compound; symmetry; case; functional; remark; isotropic HFCC of ²⁹Si [MHz]; b(²⁹Si) (A∥ = a + 2b) [MHz]
diamond cubic Si; Fd-3m; Al on Si's site next to Ga on Si's site, charge -1, spin 1/2, about C3v symmetry, nucleus: Si with 4 Si at 2.35 to 2.36 Å, 7.85 Å from the atom with the most spin, mean of 3 alike; r2SCAN on HSE06 geometries; the isotropic part lacks core polarization; -6.69; -1.35